First-principles data

| Crystal | Space group | Case | Functional | Remark | Result |
|---|---|---|---|---|---|
| ordered Ge₀.₇₅Si₀.₂₅ | No. 25 | (010) surface, 13.0 Å film, hydrogen-capped | mBEEF | - | ionization energy 4.78 eV |
| Zr₂TiC₂ | No. 12 | (010) surface, 9.3 Å film | PBEsol | - | DOS within ~0.2 eV of EF 0.538 states/eV per atom |
| InRhF₆ | No. 12 | neutral indium-on-rhodium antisite defect, 32-atom cell | r²SCAN+D3(BJ) | - | average nearest-neighbor outward relaxation at the defect site 0.092 Å; largest displacement magnitude among host-lattice atoms 0.111 Å |
| Mg2Tl | P-62m | (10-10) surface, 21.1 Å film | r²SCAN+D4 | doubtful: it includes the strain energy of another functional's geometry | surface formation energy 0.72 J/m^2 |
| ordered PtS₀.₂₅Se₁.₂₅Te₀.₅ | No. 1 | - | HSE06 | - | DOS within ~0.4 eV of EF 0.181 states/eV per atom |
| CaPdAuGa2 | P4/nmm | - | r2SCAN | - | atomic volume 19.4 Å³/atom |
| W₂IrPt | No. 123 | - | HSE06 | - | calculated electronic band gap 0.00 eV |
| Zr₂AgAl | No. 123 | - | r²SCAN+SOC | - | DOS within ~0.4 eV of EF 0.743 states/eV per atom |